Calculated properties

At the PBEsol on HSE06 geometries level, the Sr<sub>Hf</sub>-Si<sub>Hf</sub> associate in monoclinic hafnia (charge -1, spin 1/2, about C1 symmetry, nucleus: Hf with 7 O at 1.99 to 2.27 Å, 2.16 Å from the atom with the most spin) (remark: this charge is never the stable one) shows a net unpaired spin inside the atomic Voronoi polyhedron of -0.009 electrons.
According to r2SCAN on HSE06 geometries, a defect pair of silicon-site vanadium and antisite silicon on the carbon sublattice in 4H-silicon carbide (4H polytype, charge -1, spin 1, on the quasi-cubic site of C and the quasi-cubic site of Si, about C3v symmetry, nucleus: Si with 3 C at 1.88 to 1.89 Å and 1 Si at 2.17 Å, 3.78 Å from the atom with the most spin, mean of 3 alike) has a net unpaired spin inside the atomic Voronoi polyhedron of 0.011 electrons.
At the DD-PBE0 on HSE06 geometries level, the S<sub>Si</sub>-Pt<sub>Si</sub> associate in silicon-I (charge 0, spin 1, about C3v symmetry, nucleus: Si with 4 Si at 2.35 to 2.36 Å, 6.05 Å from the atom with the most spin, mean of 3 alike) (remark: the ground state is unsure; sensitive to the k-mesh) shows a net unpaired spin inside the atomic Voronoi polyhedron of 0.013 electrons.
According to PBEsol on HSE06 geometries, the O<sub>i</sub>-Zr<sub>Y</sub> associate in bixbyite yttria (charge 0, spin 1/2, on the Y site with 6 O at a mean 2.28 Å, about C1 symmetry, nucleus: Y with 7 O at 2.24 to 2.48 Å, 2.3 Å from the atom with the most spin) (remark: this charge is never the stable one) has a net unpaired spin inside the atomic Voronoi polyhedron of -0.003 electrons.